Compound  Symmetry  Case  Theory  Remark  Result
cleavage of the Si–H bond in the silicon cluster model SiH(SiH3)2–H by HF in aqueous solution  -  no explicit water beyond the model, etchant concentration 1 mol·L⁻¹, direct mechanism, no adduct formed  LC-ωPBE-D3(BJ)/SMD//B3LYP-D4  this method missed its lab check  maximum Gibbs energy rise from the reactants or any minimum to a later transition state at 25 °C 171.4 kJ/mol; log10(k_Eyring/s⁻¹) per bond at 25 °C with 1 mol/L etchant -17.2
reaction CoCp(CO)2* → CoCp(CO)* + CO* on Si-terminated CoSi2(111) precovered with 6.1 Co per nm²  -  surface cell area 1.49 nm²  harmonic transition-state theory on rev-vdW-DF2  this method missed its lab check on clean surfaces' barriers; an adsorbed state may be short-lived; it may split as it lands; may be too fast, as any rise to the separated fragments isn't counted  log10 of the rate constant of the forward reaction in s⁻¹ at 200 °C 10.9; log10 of the rate constant of the forward reaction in s⁻¹ at 300 °C 11.3; log10 of the rate constant of the forward reaction in s⁻¹ at 400 °C 11.6
CH adsorbed on Ni-terminated δ-Ni2Si(100) (axes b < a < c) precovered with 13.4 Si per nm²  -  1.05 nm² cell  optB88-vdW//rev-vdW-DF2  the same calculation in rev-vdW-DF2 missed its lab check on clean surfaces  energy of formation from CH4(g) and H2(g) 0.72 eV; ΔΔE_ads vs. clean surface (positive = weaker binding) -0.84 eV
hydroxylated hexagonal La2O3(0001), with 10.0 OH per nm²  -  band of the bend of OH bonded to Hf and two La (the 3rd highest in wavenumber of 3 such; one mode per cell) at the reacting site before the step O-H* + O-HfCl3* → (O)2HfCl2* + HCl (earlier: HfCl4 binds at O-H and loses Cl as HCl), 1.2 nm² cell  rev-vdW-DF2  such values missed their lab check in r2SCAN+rVV10; one of several forms of this termination  ω_harm 752 1/cm
Al(CH3)2ClF* dissociation to Al(CH3)2Cl* + F* on the RuAl(110) surface exposing both Al and Ru  -  -  harmonic transition-state theory on rev-vdW-DF2  this method missed its lab check on barriers; an adsorbate has partly split; only an estimate, as no saddle converged  log10 of the rate constant of the forward reaction in s⁻¹ at 200 °C 4.8; log10 of the rate constant of the forward reaction in s⁻¹ at 300 °C 6.4; log10 of the rate constant of the forward reaction in s⁻¹ at 400 °C 7.5
polar orthorhombic (Pca21) HfO2 with Sc on 6.25% of the cation sites and W on 3.12% of the cation sites  -  stress-free, one quasi-random Hf29Sc2WO64 cell, uniform polarization reversal through the tetragonal structure  DFT (LDA)  the same calculation in r2SCAN+rVV10 missed its lab check; real films switch at far lower fields  intrinsic coercive field from the maximum slope of the switching path, forward 17.0 MV/cm; backward intrinsic coercive field (maximum-slope estimate from the switching path) 17.6 MV/cm
α-cristobalite SiO2(101) slab bearing 4.9 single silanols (≡Si-OH) per square nanometer of surface  -  band of the Si-O stretch of OH bonded to Si (mixed with the bend of OH bonded to Si; motion of the slab's own bonds; one mode per cell) at the reacting site after the step O-HfCl3* + H → O-HfCl2* + HCl (earlier: HfCl4 binds at O-H and loses Cl as HCl), cell area 1.6 nm²  r²SCAN+rVV10  the product may have lower forms  average length of the stretching bonds 1.639 angstrom; Cartesian interatomic force constant along the bond 25.0 eV/Å²
3C-silicon carbide  No. 216  W_Si center, charge state 0, 2 unpaired spins  PBEsol (partly with r²SCAN force constants) + T-matrix  not checked against measurements; leaves out scattering by the defect's spin or reorientation; from a small supercell, whose images affect the defect strongly; the force constants are rough; sensitive to a small gap between the defect's levels  f_res,min from the phonon scattering phase shifts, sharp or broad resonance 2.9 THz
monoclinic HfO2  P21/c  In on Hf's site next to Nb on Hf's site, charge -1, spin 1/2, about C1 symmetry, nucleus: In with 7 O at 2.12 to 2.39 Å, part of the defect, 3.84 Å from the atom with the most spin  hybrid DFT (HSE06)  -  ¹¹⁵In nuclear quadrupole coupling constant -71.0 MHz; asymmetry parameter of the electric-field-gradient (EFG) tensor 0.77; Voronoi spin population of the atom 0.004 electrons; PAW-sphere s spin population of the atom 0.003 electrons; p-orbital spin population in the atom's PAW sphere 0.001 electrons
gaseous Hf(NMe2)3(OH)  -  name: tris(dimethylamido)(hydroxo)hafnium  binary-encounter-Bethe (BEB) theory on G0W0 levels//ωB97X-D3(BJ)  not checked against measurements  maximum total ionisation cross section by electron impact 33.7 Å²; peak position of the electron-impact ionization cross section 74 eV
AlN(10-10) passivated with one NH2 group on every outermost Al and one H atom on every outermost N  -  band of the Al-N stretch of NH2 bonded to Al and Hf (2 modes per cell) at the reacting site after the step N-H* + N-Hf(NH2)3* → (N)2Hf(NH2)2* + NH3 (earlier: HfCl4 binds at N-H and loses Cl as HCl, then NH3 replaces the grafted group's Cl with NH2, releasing HCl (three times)), cell area 0.9 nm²  DFT-PBEsol  not checked against measurements; the product may have lower forms; rough, from few k-points  sum of the two in-plane components of the infrared intensity per cell 320 km/mol
gaseous Ga(allyl)Me  -  name: (allyl)(methyl)gallium  G0W0@ωB97X-D3(BJ)//ωB97X-D3(BJ)  not checked against measurements  binding energy of occupied level 7, counted from the highest, with levels of like energy grouped 13.2 eV; binding energy of occupied level 8, counted from the highest, with levels of like energy grouped 13.6 eV; binding energy of occupied level 9, counted from the highest, with levels of like energy grouped 13.9 eV; binding energy of occupied level 10, counted from the highest, with levels of like energy grouped 14.6 eV; binding energy of occupied level 11, counted from the highest, with levels of like energy grouped 15.9 eV; binding energy of occupied level 12, counted from the highest, with levels of like energy grouped 18.4 eV
cubic boron nitride  -  (Si_B–V_N) defect complex, charge -1, spin 1/2, about C1 symmetry, nucleus: B with 3 N at 1.54 to 1.62 Å and 1 Si at 2.00 Å, 2.72 Å from the atom with the most spin  hybrid DFT (HSE06)  -  ¹¹B nuclear quadrupole coupling eQV_zz/h -2.24 MHz; asymmetry parameter of the electric-field-gradient (EFG) tensor 0.37; Voronoi spin population of the atom 0.059 electrons; PAW-sphere s spin population of the atom 0.007 electrons; p-orbital spin population in the atom's PAW sphere 0.026 electrons
aqueous [Zr(C3H2O4)(OH)(H2O)4]⁺  -  distorted pentagonal bipyramidal, singlet, ligand bound by 2 carboxyl O; ligand, in any protonation state: malonate  ωB97M-V/SMD//B3LYP-D4 with no outer waters  -  IAO charge on Zr 1.77 e; IAO charge of malonate -1.23 e; average IAO charge per water ligand 0.20 e; IAO charge on the hydroxide ligand -0.33 e; IAO partial charge of the most positively charged hydrogen atom 0.448 e
gas-phase dissociative electron attachment e⁻ + ScH(tBu)2 → Sc(tBu)2 + H⁻  -  -  r²SCAN-D4//ωB97X-D3(BJ)  not checked against measurements  thermochemical threshold at 0 K 2.44 eV
the aqueous cleavage of the Si-Br bond of Si(SiH3)3-Br (a cluster model of silicon after a halogen's etch) by F⁻  -  4 further explicit waters, etchant at 1 mol/L, associative path  LC-ωPBE-D3(BJ)/SMD//B3LYP-D4  this method missed its lab check  ΔG_IM relative to the sum of the isolated reactants (adduct intermediate, T = 25 °C) -28.0 kJ/mol; ΔG of the product complex vs. separated reactants (25 °C) -35.1 kJ/mol
In-Ga-Zn oxide (amorphous, 1:4:1 metal atomic ratio)  -  O atom (bonded to 1 In and 2 Ga; 3.85 Å from the defect) at an O vacancy (charge +2; the missing O was bonded to 2 Ga and 1 Zn; nearest metals Zn at 2.0 Å, Ga at 2.3 Å, Ga at 2.6 Å, In at 3.0 Å and Ga at 3.7 Å)  LAK on r²SCAN geometries  such values missed their lab check; a learned potential made the glass; includes a lasting rearrangement of the glass  nuclear quadrupole coupling constant C_Q of ¹⁷O 2.51 MHz
gaseous BH(OEt)  -  name: ethoxohydridoboron  binary-encounter-Bethe (BEB) theory on G0W0 levels//ωB97X-D3(BJ)  not checked against measurements  total electron ionization cross section at 8 eV 0.000114 Å²; total electron ionization cross section at 10 eV 0.247 Å²; total electron ionization cross section at 12 eV 0.476 Å²; total electron ionization cross section at 15 eV 1.19 Å²; total electron ionization cross section at 20 eV 3.21 Å²; total electron ionization cross section at 30 eV 6.35 Å²
C dangling-bond centre (C adatom over second-layer C, three Si neighbours) near the SiO2 interface of polar-face 4H-SiC  -  0.5 Å into the amorphous SiO2 from interface 1, the Si face, (0001), of 4H-SiC against SiO2, total charge 0, reaction: among the atoms of C• + H2O, a step that breaks Si-C and O-H and forms C-H  RPBE  one path at one site in one model; not checked against measurements  E_FS − E(DB⁰) − E(H2O, gas) -2.28 eV
H interstitial near the HfO2/GaN(0001) interface  -  5.1 Å inside GaN from interface 2, where its N face (000-1) meets HfO2, charge +1 geometry bonded to 1 N, charge -1 geometry bonded to 3 Ga  hybrid DFT (HSE06)  one site in one model; this method missed its lab check  effective correlation energy U_eff at charge state 0 -2.44 eV
CF3C(O)CC(CF3)O(a) → CC(CF3)O(a) + CF3CO(a) on the iridium (100) surface  -  -  r²SCAN+rVV10//rev-vdW-DF2  the same calculation in rev-vdW-DF2 missed its lab check  E_TS − E_IS, with the adsorbed reactant as initial state 1.10 eV
clean (111) surface of platinum  -  C atom (in C2H6Si; bonded to 3 H and Si; one of 2 alike) of the adsorbed product of the step SiMe3* → SiMe2* + Me* (earlier: SiMe3(NMe2) dissociates at its bond to NMe2), coverage = 0.94/nm2  r²SCAN on r²SCAN+rVV10 geometries  the program warned about the relaxation's electronic state; the product may have lower forms  ground-state QTAIM charge of C -0.72 e; final-state Bader charge of C, including the core-hole charge -1.37 e; gain in QTAIM electron population of the adsorbate due to the core hole (exaggerates the charge transfer) 0.64
gas-phase addition MoO2(pentane-2,4-dionato)2 + N2H4 → MoO(NH2NH)(pentane-2,4-dionato)2(OH)  -  acac: acetylacetonate  ωB97M-V//ωB97X-D3(BJ)  -  ratio of the Eckart tunneling-corrected to the uncorrected rate constant for the highest TS at 100 °C 4.8; ratio of the Eckart tunneling-corrected to the uncorrected rate constant for the highest TS at 200 °C 2.4; ratio of the Eckart tunneling-corrected to the uncorrected rate constant for the highest TS at 300 °C 1.8; ratio of the Eckart tunneling-corrected to the uncorrected rate constant for the highest TS at 400 °C 1.5
molybdenum disilicide  No. 139  cleavage fracture on a (001) plane decorated with Sc_Mo substitutional defects, C11b structure, 2.44 Sc per nm² or 1 per 4 primitive cells of the plane, charge-neutral cell, cleaved between atomic planes 1.33 Å apart, Si-terminated on both sides  r²SCAN+rVV10 on r²SCAN geometries  not checked against measurements  change in work of separation per Sc solute atom vs. the undoped crystal, without surface relaxation -1.20 eV; maximum traction under rigid separation (estimated at the r2SCAN peak-traction opening) 33.4 GPa; estimated change in peak cohesive stress (σ_max − σ_max,pure)/σ_max,pure at the r2SCAN peak-traction opening -8.0 %